Simulation summary

anion dissociation (RuI₄⁻ → RuI₃ + I⁻, gas phase) by ωB97M-V//ωB97X-D3(BJ) (remark: not checked against measurements; the double hybrid and the other functionals disagree; a ground state's spin is unsure) -> dissociation energy at 0 K 2.40 eV
CH₃C(CH₃)NH on Al-terminated Al₃Ta(110) by detailed balance with unit sticking on rev-vdW-DF2 (remark: this method missed its lab check on binding energies) -> lg(k_des/s⁻¹) at T = 200 °C 4.1, lg(k_des/s⁻¹) at T = 300 °C 6.2, lg(k_des/s⁻¹) at T = 400 °C 7.7